We ran DFT (r2SCAN) on Cd substituting for Ag in AgCo2GaF8 (space group Cmmm) (1 in 4) (remark: not the ground state) and found that its net spin moment of the cell is 23 μB and its largest spin moment on one atom is 2.599 μB.

When As substituting for S (next to 3 Cd and 1 Mg) in Mg2Cd3HgS6 (space group Cm) (1 in 18) is calculated with DFT-PBEsol, the substitution energy is 2.6 eV.

When alpha-Ga2O3 (space group R-3c) is calculated with HSE06@PBE, the calculated band gap is 4.4 eV. As measured, it has a band gap of 5.1 eV (α, corundum).

We ran vdW-DF-cx on a sheet of InGaS2 (space group P63mc) (3 layers) and found that its hole mass (harmonic mean over directions) is 4.133 m_e.